Computed values

Cu3Al in Pmmn, isolated [010] wire in vacuum, 0.6 nm in diameter,, repeat unit Al3Cu9 (12 atoms), axes chosen so that a is shorter than b by RPBE on rescaled r²SCAN geometries (remark: not checked against measurements; partly reconstructed from the ideal cut) -> energy per atom relative to the bulk crystal at 0 K 0.680 eV per atom, excess energy per unit nominal surface area at 0 K 1.29 J/m^2
SiGe (F-43m) at a substitutional Mg doping level of 7.3×10²⁰ cm⁻³ (Ge-site dopant fraction x = 3.12%), chemically ordered alloy, periodic neutral impurities, r2SCAN lattice of the undoped host, spin-orbit coupling neglected by TASK on r²SCAN geometries (remark: not checked against measurements; its carriers are neither clearly free nor bound) -> energy shift of the bottom of the conduction band on doping, with the cores of the host atoms lined up 0.074 eV, unfolded spectral weight of the conduction band minimum 96 %, Mg-projected weight of the conduction-band edge 0.3 %, minority-minus-majority spin splitting of the conduction band minimum (CBM) 0.018 eV
a-InGaZnO4 obtained at a quenching rate of 3 K ps⁻¹, O atom (bonded to 2 In, 1 Ga and 1 Zn; 3.78 Å from the defect) at an O vacancy (charge +2; the missing O was bonded to 2 In and 2 Zn; nearest metals Zn at 2.1 Å, In at 2.2 Å, In at 2.3 Å, Zn at 2.5 Å and Ga at 2.7 Å) by DFT-r2SCAN (remark: not checked against measurements; a learned potential made the glass; includes a lasting rearrangement of the glass; without the cell's charged background, about 0.2 eV higher per unit of positive charge; with the core hole its sign may differ) -> O 1s BE shift (initial state only) vs. mean O BE of the defect-free film 0.39 eV, initial-state chemical shift of the O 1s XPS binding energy from the same atom's defect-free value 0.22 eV
amorphous InGaZnO_x (In/Ga/Zn molar ratio 2/3/1), Ga atom (bonded to 4 O at 1.81 to 1.87 Å) (the highest in coupling of 3 such), quenched structure 7, no defects by DFT-r2SCAN (remark: such values missed their lab check; a learned potential made the glass) -> gallium-71 quadrupolar coupling C_Q 14.9 MHz, quadrupolar asymmetry parameter ηQ 0.87
HfSiO4 glass, reaction Hf-O + CH3OH → Hf-OCH3 + H-O of one molecule with one Hf-O bond, attack on Hf bonded to 6 O, cleaving one 1.87 Å bond to O that bridges 2 Hf at 149°, site chosen for low product energy by rev-vdW-DF2 on r²SCAN+rVV10 geometries (remark: barely checked against measurements; a learned potential made the glass; other bonds change too; probably about 0.2 eV too low, to judge by coupled cluster on molecules; the search is unsure in glasses with a metal; the attacked bond doesn't fully break) -> ΔE‡ (relative to the separated gas molecule and glass) 0.06 eV, reaction barrier measured from the molecule's most stable state beside the bond 0.30 eV
gas-phase dissociative ionization e⁻ + VO(OEt)3 → VO(OEt)2⁺ + OEt + 2 e⁻ by B2GP-PLYP-D3(BJ)//ωB97X-D3(BJ) (remark: not checked against measurements; a structure keeps a stray imaginary mode) -> thermochemical reaction threshold ΔE(0 K) 11.38 eV
V2N in P-31m, interstitial Na atom (Na_{i}) by optB86b-vdW on r²SCAN geometries (remark: not checked against measurements) -> Na defect formation energy (reference: elemental bulk Na) 7.02 eV
gaseous AsH(OiPr)2⁺, doublet, cation of: diisopropoxyarsine by ωB97X-D3(BJ) -> net atomic charge of arsenic in the Hirshfeld scheme 0.63 e, charge from Hirshfeld population analysis on the lone H bound to the central As 0.08 e, least positive Hirshfeld charge on one isopropoxo ligand 0.14 e, most positive Hirshfeld charge on one isopropoxo ligand 0.15 e, Hirshfeld Nα − Nβ for the As atom 0.48, spin population (Hirshfeld) of the terminal hydrogen attached to the central arsenic 0.11